Mn2FeNi [Pmm2] / PBEsol / density of states within about 0.4 eV of the Fermi level 1.271 states/eV per atom / highest zone-centre vibration of the computed cell 343.4 cm⁻¹ / energy of mixing from MnFe and MnNi in the Pmmn structure 12.28 meV/atom